r2SCAN meta-GGA predicts that the scandium gallium telluride Sc5GaTe4 [I4/m] has a cell volume per atom of 24.8 Å³/atom.
AM05 predicts that neutral Be_Zn in magnesium beryllium zinc oxide MgBeZn2O4 [I-42m] (supercell size: 40 atoms) has a calculated maximum gap around the Fermi energy of 2.353 eV and a calculated energy gap between occupied and unoccupied states of 2.353 eV.
PBEsol+SOC predicts that CrCoB [Fmmm] has a density of states N(E) averaged over approximately EF ± 0.2 eV of 0.860 states/eV per atom, a maximum local spin moment of 0.767 μ_B and a largest magnitude of the atomic orbital moment μL of 0.035 μ_B.
BEEF-vdW predicts that ordered Cs1.75K0.25CdPb [Cm] (pair in the close arrangement) has a calculated energy gap between occupied and unoccupied states of 0.189 eV.